First-principles data

According to ωB97M-V//ωB97X-D3(BJ), gaseous GaH2(OH) (name: dihydrido(hydroxo)gallium) (remark: not checked against measurements) has a vertical ionization energy of 11.21 eV, an adiabatic ionization energy of 10.43 eV, an adiabatic electron affinity of 0.11 eV and an anion vertical detachment energy of 0.93 eV.
According to PBE0-D3(BJ), gaseous MoF5(OH) has a dipole moment of 3.02 D, a HOMO energy of -11.43 eV, a calculated HOMO-LUMO gap of 6.45 eV, a zero-point energy of 66.7 kJ/mol, a standard entropy at 298 K of 383 J/(mol K) and a harmonic wavenumber of the strongest infrared band of 731 cm-1.
At the transition-state theory on ωB97M-V//r2SCAN+rVV10 level, H2 adsorbed on amorphous Al2O3 surface with 7.2 OH groups per nm² after bis(tert-butylimido)bis(dimethylamido)molybdenum reacts with O-H* to form O-Mo(NtBu)2(NMe2)* and release dimethylamine (2.22 nm² cell, gas at 10 Pa) (remark: not checked against measurements; one patch of a glass that a learned potential made; the precursor's own reaction is doubtful; the slab has a lower form) shows a log10 of the equilibrium fractional coverage by the intact molecule, ignoring reactions (250 °C) of -7.8.
At the ωB97X-D3(BJ) level, the transition state of the gas-phase reaction Si(CH3)3(N(CH3)2) + SiH(OSiH3)3 → SiH(CH3)3 + Si(OSiH3)3(N(CH3)2) (singlet path; second reactant: a molecular model of a hydride; surface modeled: silica) shows a magnitude of the imaginary frequency of 170 cm-1, a Si-Si distance (additional bond between the two reactants) of 2.85 Å, a Si-Si Mayer bond order (additional bond between the two reactants) of 0.13 and a total Hirshfeld charge on the first reactant's atoms of 0.16 e.
At the r2SCAN on r2SCAN+rVV10 geometries level, a Cl atom (in BCl2; bonded to B, and to Ru of the surface; one of 2 alike) of reacted BCl3 (split into BCl2 (on Ru) and Cl (on Ru)) on bare Ru(0001) surface (coverage 0.99 per nm²) (remark: other products may be lower) shows a Bader charge of Cl (ground state) of -0.62 e, a Bader charge of Cl (with the core hole, counting its charge) of -0.07 e and an adsorbate's gain of Bader electrons with the core hole (which overstates the charge transfer) of 0.70.
According to transition-state theory on rev-vdW-DF2//r2SCAN+rVV10, the reaction O-H* + MoCp2H2 → O-MoH(C5H5)2* + H2 (MoCp2H2 = bis(cyclopentadienyl)dihydridomolybdenum) on TiN(111), with a full layer of O in the places of the next N, and H on one O in three (0.93 nm² cell, gas at 10 Pa) (remark: this method missed its lab check on sticking probabilities; from a constrained structure, not a true saddle; with estimated vibrations) has a log10 of the net rate per site in s⁻¹, ignoring competing reactions (150 °C) of -5.9, a log10 of the net rate per site in s⁻¹, ignoring competing reactions (250 °C) of -4.9, a log10 of the net rate per site in s⁻¹, ignoring competing reactions (350 °C) of -4.2 and a log10 of the net rate per site in s⁻¹, ignoring competing reactions (450 °C) of -3.7.
At the LDA level, HfO2 (polar orthorhombic Pca2₁) doped with Er on 6.25% of the cation sublattice and charge-balanced by vacancies on 1.56% of O sites (stress-free, one quasi-random Hf30Er2O63 cell, uniform polarization reversal with the polar and spacer layers swapping roles) (remark: not checked against measurements) shows an energy of the reversed state relative to the start, with the dopants left in place of 16.9 meV per formula unit and a spontaneous polarization (half the charge switched along c) of 51.7 μC/cm².
At the PBE0-D3(BJ)//ωB97X-D3(BJ) level, an intermediate of the gas-phase oxidative addition Ru(Me-amd)2(CO) + H2 → RuH2(Me-amd)2(CO) (singlet, with both the old and the new bonds; Me-amd: N,N'-dimethylacetamidinate) (remark: not checked against measurements) shows an enthalpy at 298 K relative to the separated reactants of -61.2 kJ/mol.
According to rev-vdW-DF2, the loss of one H atom from adsorbed CH3CH2CH2CH2 to the Rh(211) surface, leaving CH3CH2CH2CH* and H* (remark: this method missed its lab check) has an activation barrier from the adsorbed reactant of 0.32 eV.
At the ωB97M-V//PBE0-D3(BJ) level, gaseous NiMe2(tmeda) (tmeda: tetramethylethylenediamine) shows an energy of the triplet relative to the singlet of 32.5 kJ/mol.
According to scalar-relativistic r2SCAN, an isolated pair of neutral P and W atoms (lowest electronic state found) has a highest occupied orbital energy (2 Å apart) of -5.03 eV.
At the rev-vdW-DF2 level, a layer of CH3 adsorbed on the silicon-terminated (021) face of ZrSi2 (indexed with c < a < b) (0.92 nm² cell) (remark: not checked against measurements) shows a mean adsorption energy per adsorbate (negative if bound) (1.1 per nm²) of -2.82 eV, a mean adsorption energy per adsorbate (negative if bound) (2.2 per nm²) of -2.77 eV, a mean adsorption energy per adsorbate (negative if bound) (3.3 per nm²) of -2.69 eV, a mean adsorption energy per adsorbate (negative if bound) (5.5 per nm²) of -2.48 eV, a mean adsorption energy per adsorbate (negative if bound) (6.6 per nm²) of -2.40 eV and a mean adsorption energy per adsorbate (negative if bound) (7.6 per nm²) of -2.25 eV.
According to HSE, the As-N pair (As_Si–N_O) in α-quartz SiO2 (P3_221) (charge -1, spin 1/2, about C1 symmetry, nucleus: As with 1 N at 1.70 Å and 3 O at 1.80 to 1.95 Å, part of the defect and with the most spin) (remark: this charge is never the stable one; the isotropic part lacks core polarization; in a test radical the isotropic part was over 25% off the all-electron value) has a principal ⁷⁵As hyperfine value (smallest in size) of 3545 MHz, a principal ⁷⁵As hyperfine value (middle in size) of 3579 MHz and a principal ⁷⁵As hyperfine value (largest in size) of 3870 MHz.
According to rev-vdW-DF2, HfNBr2 adsorbed on Hf/N-terminated HfN(100) (remark: the program warned about an electronic state) has a shortest bond from adsorbate Hf to surface N of 2.13 Å, a shortest bond from adsorbate Hf to surface Hf of 2.99 Å, a shortest bond from adsorbate Br to surface Hf of 2.85 Å, a shortest bond from adsorbate N to surface Hf of 2.01 Å, a Hf-Br bond length within the adsorbate of 2.64 Å and a Hf-N bond length within the adsorbate of 1.86 Å.
According to rev-vdW-DF2, surface-bound CH3CH(CH3)NCH on silicon-terminated CoSi2(111) (remark: this method missed its lab check) has a formation energy (against CH4(g), NH3(g) and H2(g)) of 2.83 eV.
At the transition-state theory on rev-vdW-DF2//r2SCAN+rVV10 level, MoCl5 adsorbed on a full inhibitor layer of (dimethylamino)trimethylsilane (bound by SiMe3(NMe2) + H* → SiC3H9* + C2H7N; 2.5 per nm²), less one molecule per cell, on NH2/OH/NH-terminated amorphous Si2N2O (1.7, 3.4 and 3.4 groups/nm², respectively) (1.18 nm² cell) (remark: not checked against measurements; one patch of a glass that a learned potential made; the slab has a lower form; with estimated vibrations) shows a Arrhenius activation energy of molecular desorption (400 °C) of 0.47 eV, a log10 of the rate constant of molecular desorption in s⁻¹ (250 °C) of 12.0 and a log10 of the rate constant of molecular desorption in s⁻¹ (400 °C) of 13.1.
At the r²SCAN level, an O atom (bonded to 2 In and 1 Zn; 3.35 Å from the defect) at interstitial H (charge +1; as a hydroxyl; nearest metals Ga at 2.4 Å, Zn at 2.6 Å, In at 2.6 Å, Ga at 3.1 Å and Ga at 3.5 Å) in amorphous phase of In-Ga-Zn-O with 1:1:4 cation stoichiometry (remark: such values missed their lab check; a learned potential made the glass) shows a quadrupole coupling C_Q of ¹⁷O of 6.01 MHz and a field-gradient asymmetry η of 0.57.
At the HSE level, wurtzite Al0.75Sc0.25N with Ca on 2.08% of the cation sites and Zr on 2.08% of the cation sites (stress-free, one quasi-random Al34Sc12ZrCaN48 cell) (remark: the same calculation in r2SCAN+rVV10 missed its lab check) shows an electromechanical coupling kt² of 16.1 %.
According to r²SCAN, V_O with added H near the a-SiO2/a-InGaZnO4 interface (model 2) (1.3 Å into the amorphous InGaZnO4 from interface 2) (remark: one site in one model; a lower structure may be missing; the passivant doesn't stay bonded at the defect; its depth differs with its charge; not checked against measurements) has a binding energy (positive if bound) relative to interstitial H 5.0 Å into the amorphous InGaZnO4 (Fermi level at the VBM of amorphous InGaZnO4) of 0.86 eV and a binding energy (positive if bound) relative to interstitial H 5.0 Å into the amorphous InGaZnO4 (Fermi level at the CBM of amorphous InGaZnO4) of 0.86 eV.
According to LAK on r2SCAN geometries, an O atom (bonded to 2 In and 2 Ga; 3.02 Å from the defect) at an O vacancy (charge 0; the missing O was bonded to 1 In and 2 Ga; nearest metals Ga at 1.5 Å, In at 1.7 Å, Ga at 2.5 Å, Zn at 3.3 Å and In at 3.4 Å) in low-density a-InGaZnO4 (ρ = 5.53 g/cm³) (remark: such values missed their lab check; a learned potential made the glass) has a quadrupole coupling C_Q of ¹⁷O of -1.44 MHz.
According to B3LYP-D4/C-PCM with no outer waters, [In(C5H7O2)(OH)(H2O)3]+ in aqueous media (octahedral, singlet, ligand bound by 2 carbonyl O; ligand, in any protonation state: acetylacetonate) has a O-H bond length of the most positive H of 0.973 Å, a zero-point energy of 516.6 kJ/mol and a coordination number of In of 6.
At the r2SCAN on HSE06 geometries level, Si on the Hf site in zircon-type HfSiO4 (charge +2, spin 1, about C1 symmetry, nucleus: O with 1 Si at 1.72 Å and 1 Hf at 2.38 Å, with the most spin) (remark: a lower, rearranged state exists) shows a quadrupole coupling eQVzz/h of ¹⁷O of -12.0 MHz and a net spin on the atom (in its Voronoi cell) of 0.765 electrons.
According to r2SCAN+rVV10, Ta(NtBu)(NEt2)3 adsorbed on bare MgO(100) (coverage 0.57 per nm², intact) (remark: not checked against measurements) has an adsorption energy (negative if bound) of -1.15 eV.
At the ωB97X-D3(BJ) level, gaseous AlCl(PH3)⁻ (doublet, anion of: chloro(phosphine)aluminium) shows a Hirshfeld charge on the Al atom of -0.44 e, a Hirshfeld charge on the Cl atom of -0.44 e, a Hirshfeld charge on the phosphine ligand of -0.12 e, a Hirshfeld spin population on the Al atom of 0.61, a Hirshfeld spin population on the Cl atom of 0.05 and a Hirshfeld spin population on the phosphine ligand of 0.34.
According to B2GP-PLYP-D3(BJ)//ωB97X-D3(BJ), the reaction IrCl(g) + e⁻ → Ir⁺(g) + Cl⁻(g) + e⁻ (remark: not checked against measurements; a ground state's spin is unsure) has a thermochemical threshold energy at 0 K of 8.76 eV.
At the transition-state theory on optB88-vdW//r2SCAN+rVV10 level, tetrakis(dimethylamido)hafnium adsorbed on a full inhibitor layer of 3-hexyne (bound by hexyne → C6H9* + ½ H2; 2.7 per nm²), less one molecule per cell, on pristine Cu(111) (1.48 nm² cell, gas at 10 Pa) (remark: not checked against measurements; with estimated vibrations) shows a log10 of the equilibrium fractional coverage by the intact molecule, ignoring reactions (250 °C) of -5.7.
According to PBE0-D3(BJ) on r2SCAN+rVV10 geometries, one HF molecule in amorphous SiOCN network in which 11% of the atoms are hydrogen (simulation cell Si40O40N18C10H14) (at one cell's lowest site, centred 1.89 Å from the nearest atom of the undisturbed glass, closest contact H to O 1.56 Å) (remark: not checked against measurements; the glass is a bond-switching model; for the intact gas, which may also react with the glass) has a solution energy (from the free gas, negative if bound) of -0.68 eV.
According to ωB97M-V//ωB97X-D3(BJ), gaseous GaMe(NiPr2)⁺ (cation of: (diisopropylamido)(methyl)gallium) has a ground-state spin multiplicity of 1.
According to PBEsol ΔSCF on r2SCAN+rVV10 geometries, a surface Ru atom (bonded to 6 Al and 4 Ru, and to Al of the adsorbate; level with the adsorbate-free surface's top heavy atom) beside reacted AlMe2Cl (split into C2H6Al (on Ru) and Cl (on Al and Ru)) on bare RuAl(110) (coverage 1.00 per nm²) (remark: its lab check passed, but had no case like this; its calibration, in a metal, may not carry over; other products may be lower) has a core-level Ru 3d5/2 binding energy (from the Fermi level, calibrated to one measured line) of 278.65 eV.
At the HSE level, the O-vacancy pair (O_C–V_Si) in zincblende SiC (3C polytype, charge +1, spin 3/2, about C3v symmetry, nucleus: O with 3 Si at 1.84 to 1.85 Å, part of the defect, 3.5 Å from the atom with the most spin) (remark: a state with opposed spins is lower; not HSE06's ground state) shows a principal ¹⁷O hyperfine value (smallest in size) of -1.37 MHz, a principal ¹⁷O hyperfine value (middle in size) of -1.37 MHz, a principal ¹⁷O hyperfine value (largest in size) of -3.50 MHz and a core-polarization part of the isotropic ¹⁷O hyperfine coupling of 0.59 MHz.
At the ωB97M-V//r2SCAN+rVV10 level, Si2Cl6 on the fully Si–H terminated Si(111) surface (coverage 0.87 per nm², intact) (remark: not checked against measurements) shows an adsorption energy (negative if bound) of -0.41 eV.
According to B3LYP-D4/C-PCM with no outer waters, aqueous-phase [Au(C3H4N2)(OH)(H2O)2]2+ (square planar, singlet, ligand bound by 1 ring N, protonated at ring N; ligand, in any protonation state: pyrazole) has a bond length from Au to the ligand's ring N of 1.990 Å, a bond length from Au to hydroxide of 1.948 Å, a shortest bond length from Au to water of 2.047 Å and a longest bond length from Au to water of 2.078 Å.